First-principles data

crystal; symmetry; theory; result
Ba2FeOsO6; R-3m; r²SCAN+U; volume 14 A^3/atom
CaTeF6; Fm-3m; r2SCAN meta-GGA; "C11 148 GPa; C12 11.2 GPa; C44 7.1 GPa"